DFT results

Sr2Sc2Bi2S (space group I4/mmm, No. 139), (100) surface plane, 7.3 Å thick film; r2SCAN meta-GGA; density of states within about 0.2 eV of the Fermi level 0.707 states/eV per atom
Ti3Sn (space group Pm-3m, No. 221), Cu_Ti, 1 out of 24; HSE06 hybrid DFT; density of states within about 0.4 eV of the Fermi level 0.884 states/eV per atom
Cs2TeCl4Br2 (space group I4/mmm, No. 139); HSE06 hybrid DFT; volume 36.2 Å³/atom
NaCl-type LiI, Se_I, 1 out of 27; AM05 (remark: doubtful: it includes the strain energy of another functional's geometry); substitution energy 2.01 eV
MnP-type NiGe, (001) surface plane, 8.6 Å thick film; PET-OMAD-S (machine-learned potential); surface energy 1.48 J/m2
LiNbO3-type ZnGeO3; SevenNet-l3i5+D3(BJ) (machine-learned potential); volume 9.8 Å³/atom
ilmenite-type CuVO3 (space group R-3), Bi substituting for V, 1 in 8; DD-r2SCANH; theoretical widest gap near the Fermi level 0.267 eV; theoretical gap between filled and empty levels 0.000 eV; net spin moment of the cell 2 μB; largest spin moment on one atom 0.460 μB
Y6RhZn5 (space group Cmmm, No. 65); MACE-MPA-0 (machine-learned potential) (remark: without LO-TO splitting); highest zone-center phonon frequency 149 cm-1
MgH4O2At2 (space group C2/m, No. 12), V_O⁰, 36-atom host supercell; CAM-B3LYP; theoretical widest gap near the Fermi level 6.282 eV; theoretical gap between filled and empty levels 6.282 eV
body-centered cubic W; DFT-LDA; density of states within about 0.4 eV of the Fermi level 0.491 states/eV per atom
Po3Bi2 (space group R-3m), sheet, 2 layers; PET-MAD-S 1.6+D3(BJ) (machine-learned potential); cleavage energy 0.54 J/m2
Ti2InN, film with its surfaces parallel to the (11-20) planes, thickness ≈ 9 Å, indices referred to the ordered cell, Ga substituted for the outermost In; DFT (PBEsol); theoretical band gap 0.00 eV
MgLi2SiS4 (space group I-42m, No. 121); HSE06 hybrid DFT; formation energy -1.26 eV/atom
Fr2CrSe2 (space group Ibam), In substituting for Cr, 1 in 6; DFT (PBEsol); substitution energy -0.67 eV
Fe2PdMn5Co (space group Cm, No. 8); PET-OMat-S (machine-learned potential); bulk modulus 118 GPa
Rb2HgO2 (space group I4/mmm, No. 139), (110) surface plane, 5.8 Å thick film; DFT (PBEsol); surface energy 0.16 J/m2
La2Rh3ZnP4 (space group P-4m2, No. 115), Mg_Zn, 1 out of 4; r2SCAN+SOC; density of states within about 0.4 eV of the Fermi level 0.358 states/eV per atom
Na2CrF4 (space group P21/c, No. 14), (010) surface plane, 4.7 Å thick film; DFT (PBEsol); largest spin moment on one atom 3.109 μB
Ca2Al2O5 (space group Ima2, No. 46), Na_Al (4-fold site), 1 out of 8; r2SCAN meta-GGA (remark: doubtful: the moment doesn't fit the electron count, so bands are partly filled on this k-mesh); net spin moment of the cell 1.778 μB; largest spin moment on one atom 0.450 μB
SeS (space group P1, No. 1); evGW@r2SCAN; theoretical widest gap near the Fermi level 2.187 eV; theoretical gap between filled and empty levels 2.187 eV
Rb2HfF6 (space group P-3m1), (11-20) surface, 12.2 Å film; DFT (PBEsol); ionization energy 8.15 eV
Hf3Nb3Si2 (space group R-3, No. 148); MACE-MPA-0 (machine-learned potential); volume 17.6 Å³/atom
Pd7CuP2 (space group I4/mmm, No. 139), (100) surface plane, 3.9 Å thick film; DFT-LDA; work function 5.04 eV
Hf4PtGa3 (space group Pmm2, No. 25), Ga_Pt⁰, 32-atom host supercell; MS-B86bl; density of states within about 0.4 eV of the Fermi level 0.598 states/eV per atom